PBE0 predicts that Zr2S3OI4 (P1) (remark: doubtful: it includes the strain energy of another functional's geometry) has an energy of mixing from ZrS2I2 and ZrO2I2 in the P-1 structure of -29.80 meV/atom.

GGA-PBEsol gives the (010) surface plane of Pd4BiAs3 (Imm2) (18.0 Å thick) a work function of 5.0 eV.

HSE predicts that the (100) surface plane of Pt2Ni (I4/mmm) (4.1 Å thick) (remark: doubtful: it includes the strain energy of another functional's geometry) has a surface energy of 2.0 J/m2.

HSEsol gives the (10-10) surface plane of ZrPd4Al3 (R-3m) (3.8 Å thick) a theoretical band gap of 0.0 eV.

r²SCAN gives an Y atom occupying a Ti lattice site in Ti3Se4 (P63/m) (1 of 12 replaced) a lattice constant a of 10.02 Å, a lattice constant c of 3.640 Å, a mean distance from the doped site to its 6 nearest neighbours of 2.753 Å and a change in volume per atom of 3.926 %.

MS0 gives the neutral Ar interstitial in Ag2HgBr4 (I-42m) (35-atom supercell, elemental reference states) (remark: doubtful: it includes the strain energy of another functional's geometry) a formation energy of 0.8 eV.

MS1 predicts that the (100) surface of KAg2SbSe4 (I-42m) (17.5 Å film) (remark: doubtful: it includes the strain energy of another functional's geometry) has a surface energy of 0.1 J/m2.

r²SCAN predicts that a Zn atom occupying an Al lattice site in HfFePtAl (F-43m) (1 of 8 replaced) has a density of states within about 0.4 eV of the Fermi level of 0.588 states/eV per atom, a spin polarisation near the Fermi level of 1.29 %, a net spin moment of the cell of 7.47 μB and a largest spin moment on one atom of 1.362 μB.

GGA-PBEsol predicts that MnPt5 (Cmmm) (remark: without LO-TO splitting) has a highest zone-center phonon frequency of 219 cm-1.

r²SCAN gives a Ga atom occupying a Si lattice site (site 2 of 2) in ordered Pt2Ge0.2Si0.8 (P-1) (1 of 8 replaced) a lattice constant a of 4.114 Å, a lattice constant b of 5.596 Å, a lattice constant c of 10.72 Å, a mean distance from the doped site to its 8 nearest neighbours of 2.576 Å and a change in volume per atom of 0.568 %.

r2SCAN+D4 predicts that the neutral Ga vacancy (site 2 of 4) in Ga4Al3N5P2 (Cm) (calculated in a cell of 28 atoms) (remark: doubtful: the moment doesn't fit the electron count, so bands are partly filled on this k-mesh) has a theoretical widest gap near the Fermi level of 0.424 eV and a theoretical gap between filled and empty levels of 0.000 eV.

PET-OMat-S (machine-learned potential) gives Cu2CoGeO5 (C2/m) a volume of 12 Å³/atom.